When an O atom (bonded to 2 In and 2 Zn; 3.72 Å from the defect) at interstitial H (charge -1; as a hydroxyl; nearest metals Zn at 2.5 Å, In at 2.7 Å, Ga at 2.8 Å, In at 2.8 Å and In at 3.0 Å) in amorphous phase of In-Ga-Zn-O with 1:3:2 cation stoichiometry is calculated with r²SCAN (remark: not checked against measurements; a learned potential made the glass; metals trap two of the electrons, and in HSE06 such forms are almost never as stable as charge +1; includes a lasting rearrangement of the glass; without the cell's charged background, about 0.2 eV higher per unit of positive charge; with the core hole its sign may differ), the initial-state O 1s binding-energy shift (relative to its element's mean in the defect-free film) is 0.35 eV and the initial-state O 1s binding-energy shift (relative to the same atom without the defect) is 0.19 eV.
We ran r²SCAN on Hf2SnC MAX phase (r²SCAN geometry) and found that its ballistic conductance per area (across the (0001) plane) is 0.379 ×10¹⁵ S/m², its ballistic conductance per area (across the (10-10) plane) is 0.580 ×10¹⁵ S/m², its ballistic conductance per area (across the (11-20) plane) is 0.586 ×10¹⁵ S/m² and its ballistic conductance per area (across the (10-11) plane) is 0.582 ×10¹⁵ S/m².
We ran transition-state theory on PBE0-D3(BJ) on the gas-phase reaction Ni(EtCp)2 + H2 → Ni(EtCp)H + EtCpH (remark: not checked against measurements; the saddle lies below the separated products; oxidative addition wasn't searched) and found that its log10 of the rate per molecule in s⁻¹ under 100 Pa of the co-reactant (200 °C) is -10.9, its log10 of the rate per molecule in s⁻¹ under 100 Pa of the co-reactant (300 °C) is -8.3 and its log10 of the rate per molecule in s⁻¹ under 100 Pa of the co-reactant (400 °C) is -6.5.
We ran r2SCAN with semicore states on a Ga atom (bonded to 4 O at 1.82 to 1.87 Å) (the higher in coupling of 2 such) in amorphous phase of In-Ga-Zn-O with 3:1:2 cation stoichiometry (quenched, defect-free, sample ID 1) (remark: such values missed their lab check; a learned potential made the glass) and found that its quadrupole coupling C_Q of ⁷¹Ga is 17.5 MHz.
When thorium at the coincidence-lattice interface between the (111) face of Ir and the (0001) face of Ti (one solute atom per 1.02 nm², with Ti strained 2.7% and 2.7% to fit a 16:13 surface-cell match at 13.9° rotation) is calculated with r²SCAN (remark: not checked against measurements; an idealized interface, with no sites tried inside the Ti; the interface's composition is only metastable; a lower structure may exist; the conductor would break within itself first), the free-surface segregation energy from a substitutional site in bulk Ir (negative if bound) (solute on the Ir fracture surface) is -4.47 eV.
When the reaction AsH2C(CH3)3(g) → AsHC(CH3)3* + H* (dissociative adsorption) at the two atoms of one dimer (bare Ge and bare Ge) on clean Si(001)-(2×1) (surface cell area 2.36 nm²) is calculated with rev-vdW-DF2//r2SCAN+rVV10 (remark: not checked against measurements), the adsorption energy before reaction (negative if bound) is -1.22 eV and the reaction energy (from the separated reactants to the product) is -1.64 eV.
We ran harmonic transition-state theory on optB88-vdW//rev-vdW-DF2 on the reaction SiClF3* → SiClF2* + F* on Co/Si-terminated CoSi(100) (remark: the same calculation in rev-vdW-DF2 missed its lab check on barriers; only an estimate, as no saddle converged) and found that its log10 of the forward rate constant in s⁻¹ (200 °C) is 5.9, its log10 of the forward rate constant in s⁻¹ (300 °C) is 6.9, its log10 of the forward rate constant in s⁻¹ (400 °C) is 7.7, its log10 of the backward rate constant in s⁻¹ (300 °C, per site at unit coverages) is 1.3 and its log10 of the reaction probability per collision from the gas (300 °C) is -5.2.
We ran r2SCAN+rVV10//rev-vdW-DF2 on CH3CHCH surface species on a NiSi2(111) slab with silicon termination (remark: the same calculation in rev-vdW-DF2 missed its lab check) and found that its formation energy (against CH4(g) and H2(g)) is 2.56 eV.
When the isolated neutral He–Li diatomic system (lowest state found, referenced to the free atoms) is calculated with scalar-relativistic PBE0 (remark: not checked against measurements), the interaction energy (2 Å apart) is 0.231 eV, the interaction energy (2.2 Å apart) is 0.182 eV, the interaction energy (2.4 Å apart) is 0.140 eV, the interaction energy (2.6 Å apart) is 0.105 eV, the interaction energy (2.8 Å apart) is 0.076 eV and the interaction energy (3 Å apart) is 0.054 eV.
When SiH4 on Si-terminated CoSi2(111) with 6.3 preadsorbed CH2CHCH2 per nm² (1.12 nm² surface supercell) is calculated with optB88-vdW//rev-vdW-DF2 (remark: the same calculation in rev-vdW-DF2 missed its lab check on clean surfaces; the surface itself rearranges; the search may have missed a lower arrangement of the layer), the adsorption energy (negative if bound) is -0.36 eV and the change in adsorption energy from the clean surface (positive if weaker) is -0.10 eV.
We ran rev-vdW-DF2//r2SCAN+rVV10 on the reaction Ru(EtCp)2 → C14H17Ru* + H* (by C-H scission, on the surface's metal atoms; Ru(EtCp)2 = bis(ethylcyclopentadienyl)ruthenium) at a full inhibitor layer of 1,3-dimethylimidazol-2-ylidene (bound by IMe → C5H7N2* + ½ H2; 3.4 per nm²), less one molecule per cell, on bare TiN(100) slab (1.78 nm² surface unit cell) (remark: not checked against measurements; a higher saddle may lie on the way; an unconfirmed saddle) and found that its transition-state energy (relative to the separated reactants) is 1.11 eV, its activation barrier (from the adsorbed state) is 1.91 eV and its shift of the transition-state energy by the inhibitor (inhibited less uninhibited surface, each at its best site) is 0.63 eV.
We ran rev-vdW-DF2 on an ordered monolayer of the phosphonic acid C11H23O3P (R-PO(OH)2 → RPO3H* + H*, R = undec-10-enyl, H* on a surface anion) on bare Cu2O(111) (4.84 molecules per nm², 3 per cell) (remark: this kind of calculation missed its lab check; such changes were mostly too negative; a non-stoichiometric surface may be more stable; not every molecule is bonded to the surface; protons moved, so the layer isn't quite the equation's product; includes a rearrangement of the surface) and found that its change in work function on coating (the step in the vacuum level, with no band bending) is -0.80 eV.
When one Xe atom in amorphous Si40C44H60 (SiC:H, [H] = 42 at.%) (deepest energy well in a single cell, centered 1.5 Å from the closest atom of the undisturbed matrix, with a closest contact of 2.42 Å between Xe and H) is calculated with PBE0-D3(BJ) on r2SCAN+rVV10 geometries (remark: not checked against measurements; the glass is a bond-switching model), the solution energy (from the free gas, negative if bound) is 0.86 eV.
When one Hf atom on free-standing single-layer 1H-MoS2 with a lone substitutional Nb on one Mo position (saddle-point geometry for through-sheet diffusion) is calculated with r2SCAN+rVV10, the distance from the sheet's mid-plane is 0.54 Å, the Bader charge of Hf is 1.72 e, the Hirshfeld moment of Hf is 0.19 μB, the net spin moment is 1 μB, the shortest Hf-S distance is 2.29 Å and the shortest Hf-Mo distance is 2.50 Å.
When an In atom (bonded to 5 O; 3.88 Å from the defect) at an O vacancy holding one H (charge +1; as H on metal; the missing O was bonded to 3 In; nearest metals In at 2.2 Å, In at 2.2 Å, In at 2.3 Å, In at 3.8 Å and In at 3.8 Å) in In2O3 (amorphous) is calculated with HSE06 on r2SCAN geometries (remark: such values missed their lab check, which had only other elements; a learned potential made the glass; the sign means little, as η is near 1), the quadrupole coupling C_Q of ¹¹⁵In is 95 MHz.
We ran ωB97M-V/SMD//B3LYP-D4 with no outer waters on [Fe(C2H6O7P2)(OH)(H2O)3] in water (octahedral, sextet, ligand bound by 2 phosphoryl O, protonated at alcohol O and phosphoryl O ×2; ligand, in any protonation state: 1-hydroxyethane-1,1-diphosphonate) and found that its intrinsic atomic orbital charge on Fe is 1.89 e, its intrinsic atomic orbital charge on the 1-hydroxyethane-1,1-diphosphonate ligand is -1.52 e, its intrinsic atomic orbital charge on the hydroxide ligand is -0.60 e, its mean intrinsic atomic orbital charge per water ligand is 0.07 e, its intrinsic atomic orbital charge on the most positive H is 0.441 e and its spin population on Fe is 4.30.
We ran PBEsol ΔSCF on r2SCAN+rVV10 geometries on an Al atom (in C4H9AlO; bonded to O and C, and to 2 O of the surface) of the adsorbed product of the step O-AlMe(OiPr)* + H → O-AlMe(OCMe2)* + H2 (earlier: AlMe2(OiPr) monomer binds at O-H and loses Me as CH4) on (101) surface of α-cristobalite SiO2 with a single-silanol density of 4.9 nm⁻² (θ = 0.61 nm⁻²) (remark: its lab check passed, but had no case like this; its calibration, in a metal, may not carry over; the product may have lower forms) and found that its core-level Al 2p3/2 binding energy (from the vacuum level of the adsorbate-free surface, calibrated to one measured line) is 79.39 eV.
When an interstitial nitrogen atom in Si (charge 0, spin 1/2, about Cs symmetry, nucleus: Si with 1 N at 1.78 Å and 4 Si at 2.33 to 2.65 Å, 2.65 Å from the atom with the most spin) is calculated with HSE06 (remark: rough, as it's sensitive to the k-mesh; the isotropic part lacks core polarization), the isotropic ²⁹Si hyperfine coupling a is -15.2 MHz and the axial ²⁹Si hyperfine coupling b (A∥ = a + 2b) is -1.76 MHz.
When an O atom (bonded to 1 In and 3 Zn; 3.35 Å from the defect) at interstitial H (charge +1; as a hydroxyl; nearest metals Ga at 2.3 Å, Zn at 2.5 Å, In at 2.6 Å, Ga at 2.8 Å and Zn at 3.4 Å) in amorphous InGaZnO4 of low density (5.24 g/cm³) is calculated with HSE06 on r2SCAN geometries (remark: such values missed their lab check; a learned potential made the glass; includes a lasting rearrangement of the glass), the quadrupole coupling C_Q of ¹⁷O is -3.80 MHz.
When tetrakis(dimethylamido)hafnium adsorbed on a full inhibitor layer of iodoethane (bound by EtI → C2H4* + I* + ½ H2; 2.7 per nm²) on bare W(110) (1.48 nm² cell, gas at 10 Pa) is calculated with transition-state theory on optB88-vdW//r2SCAN+rVV10 (remark: not checked against measurements; with estimated vibrations), the log10 of the equilibrium fractional coverage by the intact molecule, ignoring reactions (250 °C) is -7.0.
We ran RPBE + transition-state theory with r2SCAN vibrations on a vacancy on the titanium sublattice in orthorhombic Al2Ti [Cmmm, orthorhombic] (in the setting with a < b) (remark: the same calculation in r2SCAN missed its lab check on diffusion in compounds; uses lower magnetic states in which it wasn't relaxed) and found that its log10 of the defect's own diffusion coefficient in cm²/s at 300 °C (along b) is -20.4.
We ran RPBE//r2SCAN+rVV10 on the reaction 1/2 Cl2(g) → Cl(surface) on initially bare Cu(100), after adsorbing 1.0 Cl per nm² (1.01 nm² cell) (remark: r2SCAN+rVV10 missed its lab check) and found that its mean reaction energy (from zero up to this coverage) is -1.63 eV.
We ran rev-vdW-DF2//r2SCAN+rVV10 on the ligand transfer F* + GaCl3 → Cl* + GaFCl2, which hands Cl to a top Zn atom (originally bonded to 4 F and 1 O) on fluorine-passivated wurtzite ZnO(10-10) with 11.9 fluorine atoms per nm² (surface unit cell of 1.34 nm²) (remark: r2SCAN+rVV10 missed its lab check on barriers; a higher saddle may lie on the way; a lower path may exist; a surface atom is also pulled from its site; other bonds change too; the barrier may be largely the molecule's release from another site; the product has a lower form; the surface is metastable, as it has a lower form) and found that its overall barrier (largest rise from any state to a later one, desorption included) is 2.08 eV.
We ran rev-vdW-DF2 on r2SCAN+rVV10 geometries on the reaction Si-C + NH3 → Si-NH2 + H-C of one molecule with one Si-C bond in a-SiCN:H with 39 at.% H (modeled as Si36N22C28H54) (at one 1.89 Å Si–C bond selected for a low-energy product, attacked Si coordinated by 1 H, 1 N and 2 C, leaving C by 1 H and 3 Si at 90°, 110° and 146° to that bond) (remark: the same calculation in r2SCAN+rVV10 missed its lab check on reaction energies; the glass is a bond-switching model) and found that its reaction energy (from the free gas and the empty glass, negative if favourable) is -1.44 eV.
We ran rev-vdW-DF2 on W(CH3C(CH2)(CH3)N)((CH3)3CN) adsorbed on Si-terminated tetragonal WSi2(112) and found that its net Bader charge on the adsorbate is -1.06 e, its work function change on adsorption (one adsorbate per 1.66 nm²) is -0.66 eV and its highest harmonic wavenumber of the adsorbate is 3038 cm-1.
We ran r²SCAN on Ni at the Σ9 (221)[1-10] symmetric tilt grain boundary in fcc Ag (substituting on the most open Ag site, one solute atom per 0.76 nm²) (remark: this method missed its lab check) and found that its segregation energy from a substitutional site in bulk Ag (negative if bound) is 0.03 eV.
We ran r2SCAN+rVV10 on Si(nPr)Cl3 adsorbed on Ru(0001), with a quarter layer of O in hcp hollows (2×2) (coverage 0.99 × 10¹⁴ cm⁻², molecular state) (remark: at best metastable, as a reacted form is lower in r2SCAN+rVV10) and found that its net Bader charge on the adsorbate is 0.05 e and its work function change on adsorption is -0.70 eV.
When a C atom (bonded to 3 H and N; one of 6 alike) of intact adsorbed ZrCp(NMe2)3 on hydroxylated monoclinic HfO2(-111), with 2.3 terminal OH and 2.3 bridging OH per nm² (coverage 0.76 per nm²) is calculated with HSE06 ΔSCF on r2SCAN+rVV10 geometries (remark: not checked against measurements), the core-level C 1s binding-energy shift (relative to C bonded to 3 H and N in gaseous ZrCp(NMe2)3) is -0.07 eV.
When yttrium-doped ZrO2 in the polar Pca2_1 phase, Y on 6.25% of cation sites with compensating V_O on 1.56% of O sites ((111)-oriented film at -3% epitaxial strain, biaxial, one Zr30Y2O63 special quasirandom structure, uniform switching through the t-phase) is calculated with r²SCAN (remark: the same calculation in r2SCAN+rVV10 missed its lab check; real films switch at far lower fields), the intrinsic coercive field from the path's steepest slope (forward) is 7.8 MV/cm and the intrinsic coercive field from the path's steepest slope (backward) is 6.1 MV/cm.
We ran PBEsol on r2SCAN geometries on Cu-site Au in amorphous Cu50Ta50 (site-averaged) (remark: not checked against measurements; a learned potential made the glass; only 2 sites gave a value; sites were chosen for an easy hop of the host's atom) and found that its binding energy to a neighbouring Cu vacancy (positive if they attract) is 0.10 eV and its barrier to hop into a neighbouring Cu vacancy is 0.56 eV.
When chlorine substituting for aluminum in orthorhombic Ni5Al3 [Cmmm, orthorhombic] (2b Wyckoff site of Al, a shorter than b) is calculated with r²SCAN (remark: not checked against measurements), the formation energy relative to that of Cl's most stable site (extreme Ni-rich limit, where a native defect costs no energy) is 0.05 eV, the formation energy relative to that of Cl's most stable site (extreme Al-rich limit, where a native defect costs no energy) is 0.29 eV and the formation energy relative to that of Cl's most stable site (chemical potentials midway between their two extremes) is 0.05 eV.
When the initial uptake of (1-ethyl-1,4-cyclohexadiene)(ethylbenzene)ruthenium after the inhibitor bis(dimethylamino)dimethylsilane (100 Pa; a layer with a one-molecule gap in each cell wherever it stays) on clean Ru(0001) surface versus an a-SiO2 surface with 4.1 OH groups per nm² (precursor pressure at the surface 10 Pa) is calculated with transition-state theory on rev-vdW-DF2//r2SCAN+rVV10 (no better than guessing on published processes) (remark: this method missed its lab check on sticking probabilities; first steps on ideal surfaces, not a film's selectivity; one patch of a glass that a learned potential made; the limits are for a further step that takes 1 s or no time; the reference surface relaxed to a lower form; the slab has a lower form; this approach missed its lab check on selectivity; uptake on Ru(0001) is rough; uptake on SiO2 is rough), the lower limit of log10 of the uptake rate on Ru(0001) over that on SiO2 (150 °C) is 16.3, the lower limit of log10 of the uptake rate on Ru(0001) over that on SiO2 (250 °C) is 10.8, the upper limit of log10 of the uptake rate on Ru(0001) over that on SiO2 (150 °C) is 23.6 and the upper limit of log10 of the uptake rate on Ru(0001) over that on SiO2 (250 °C) is 22.5.